Simulation summary

Q: What does HSE06 give for O vacancy in low-density a-InGaZnO₄ (density 5.53 g/cm³) (168-atom sample no. 3, Fermi level at the conduction band minimum, against ½O2) (remark: a learned potential made the glass; not checked against measurements)?
A: The formation energy at the most stable site (charge +2) is 2.49 eV and the formation energy at the most stable site (charge 0) is 2.57 eV.